Calculated properties

compound, space group, case, method, remark, result
(CH3)2NNH2* → CH3N(CH2)NH2* + H* step on Mo(110) with a PhCH3 precoverage of 1.1 nm⁻², -, 1.75 nm² cell, RPBE//rev-vdW-DF2, -, energy barrier for the surface reaction from the adsorbed initial state 0.64 eV
InAl3P4, P-43m, "C on In's site, an ordered alloy", DD-RSH-CAM, this method missed its lab check, maximum stable charge state 1 e; lowest stable charge state -1 e
a-InGaO (In:Ga = 2:1), -, "O atom (bonded to 4 In; 2.63 Å from the defect) at an O vacancy holding one H (charge -1; as H on metal; the missing O was bonded to 4 In; nearest metals In at 2.1 Å, In at 2.2 Å, In at 2.3 Å, In at 2.4 Å and Ga at 2.7 Å)", r2SCAN, "such values missed their lab check; a learned potential made the glass; it may ionize in a larger cell; metals trap two of the electrons, and in HSE06 such forms are almost never as stable as charge +1", ¹⁷O quadrupolar coupling constant C_Q 2.69 MHz; quadrupolar asymmetry parameter ηQ 0.28
a-InGaO (In:Ga = 1:1), -, "O atom (bonded to 2 In and 1 Ga; 3.36 Å from the defect) at an O vacancy holding two H (charge +2; as one H on metal and a hydroxyl; the missing O was bonded to 3 Ga; nearest metals Ga at 1.9 Å, Ga at 2.0 Å, Ga at 2.4 Å, In at 3.3 Å and Ga at 3.3 Å)", r2SCAN, "not checked against measurements; a learned potential made the glass; without the cell's charged background, about 0.2 eV higher per unit of positive charge; with the core hole its sign may differ", O 1s BE shift (initial state only) vs. mean O BE of the defect-free film 0.30 eV; initial-state O 1s core-level binding energy shift relative to the same atom in the defect-free structure 0.30 eV
beta-Ga2O3, C2/m, "Ca on Ga's site next to a vacancy of Ga, on the Ga site with 4 O neighbours at a mean 1.84 Å and the Ga site with 6 O neighbours at a mean 2.00 Å, net spin 2 μB at charge +2 and 1 μB at charge +1, in a metastable form at charge +2 and +1", HSE06, one charge is never the lowest (negative U); the same atoms are lower as another defect; may be a broken-symmetry spin state; from an extrapolated curve; such values missed their lab check, structural relaxation energy of the q = +2 state from the atomic positions of the q = +1 state 1.14 eV; mean number of phonons emitted (Huang–Rhys factor) on relaxing in charge state +2 from the charge +1 geometry 28
amorphous In-Ga-Zn-O (In:Ga:Zn = 1:1:2), -, "O atom (neighbours Zn at 1.95 Å (which has 4 O), In at 2.12 Å (6 O), In at 2.14 Å (5 O), In at 2.29 Å (6 O)), defect-free, quenched sample 7, 1 eV broadening, energy scale calibrated to ZnO's measured peak", LAK with a full core hole on r2SCAN geometries, not checked against measurements; a learned potential made the glass, "O K-edge XAS peak cross-section (1st of 3 peaks) 0.78 Mb; maximum cross-section σ_max of O K-edge absorption peak 2 of 3 0.78 Mb; σ_peak (O K-edge XAS, peak 3 of 3) 0.60 Mb"
gaseous tetramethylsilane (SiMe4), -, "C atom (bonded to 3 H and Si; one of 4 alike), isolated molecule", CCSD(T) with a fixed core hole on r2SCAN+rVV10 geometries, -, C 1s chemical shift referenced to the carbon atom bonded to 4 H in the free CH4 molecule -1.09 eV
anatase titanium dioxide, -, "vanadium incorporated on the titanium sublattice, charge -1, spin 1, about C2v symmetry, nucleus: O with 2 Ti at 1.88 to 1.95 Å and 1 V at 1.97 Å, 1.97 Å from the atom with the most spin, mean of 2 alike", r2SCAN on HSE06 geometries, "the sign means little, as η is near 1", oxygen-17 quadrupole coupling constant (QCC) -1.27 MHz
an O vacancy near the interface of orthorhombic HfO2(100) on amorphous Al2O3, -, "1.3 Å into the amorphous Al2O3 from interface 1, at a site bonded to 3 Al", HSE06, one site in one model; includes a wider rearrangement of the stack; not converged with the cell's size; a lower structure may be missing; this method missed its lab check; includes rebonding, ΔQ between the relaxed geometries of charge states +2 and 0 20.2 amu^½ Å
amorphous SiO2 slab bearing 4.1 OH per square nanometer of surface, -, "band of the antisymmetric Si-O stretch of OH bonded to Si (mixed with the bend of OH bonded to Si; Si-O stretch of OH bonded to Si; one mode per cell), 1.5 nm² cell", rev-vdW-DF2, "one small patch, and a learned potential made the glass", bond length averaged over the stretching bonds 1.616 Å
the gas-phase oxidative addition Ir(CH2CHCH2)(CO)2 + HI → IrH(CH2CHCH2)I(CO)2, -, -, PW6B95-D3(BJ)//ωB97X-D3(BJ), the same calculation in ωB97M-V missed its lab check on transition metals' reaction enthalpies; the path may end in a higher isomer of the product, 298 K reaction enthalpy -103.8 kJ/mol
InGaZnO4:Sc (R3m) at a doping concentration of 7.7×10²⁰ cm⁻³ (6.25% of Ga replaced), -, "crystal with Ga and Zn in separate layers, periodic array of neutral dopants, at the undoped r2SCAN lattice, no spin-orbit coupling", LAK on r2SCAN geometries, not checked against measurements, "VBM shift upon doping, with host-core alignment 0.001 eV; spectral weight retained by the valence band edge 99 %; fraction of the valence band edge state on scandium 0.1 %; EC(doped) − EC(undoped) with the host cores aligned 0.076 eV; remaining spectral weight at the bottom of the conduction band 98 %; fraction of the conduction band edge state on scandium 0.5 %"